WC gives Ti3W5 (C2) a density of states within about 0.2 eV of the Fermi level of 0.961 states/eV per atom.
rigid-ion Morse (force field) gives CaZn3O4 (Amm2) a lowest optical phonon at the zone centre (negative if imaginary) of 40.83 cm⁻¹.
rVV10 predicts that TiTeHBr (R3m) has a lowest optical phonon at the zone centre (negative if imaginary) of 98.61 cm⁻¹.
r2SCAN gives V2Tl (I4/mmm) a lowest optical phonon at the zone centre (negative if imaginary) of 134.5 cm⁻¹.
PBEsol gives In4GaP2Sb3 (R3m) (+2% biaxial strain in the (0001) plane, other dimensions held) a lowest optical phonon at the zone centre (negative if imaginary) of 27.92 cm⁻¹.
HSE06+D3(BJ) gives TiZrS3Se (Cm) a computed smallest direct gap of 0.776 eV and a hole mass (harmonic mean over directions) of 0.337 m_e.
B3LYP predicts that tetragonal AgInS2 (+1.5% shear, axes [100] and [001]) has a computed band gap of 1.7 eV. Measurements on unstrained AgInS2 (chalcopyrite, I-42d) find a band gap of 1.87 eV (direct).
MACE-MPA-0 (machine-learned potential) predicts that LiZn2AlSe4 (I-42m) has a lowest optical phonon at the zone centre (negative if imaginary) of 72.53 cm⁻¹.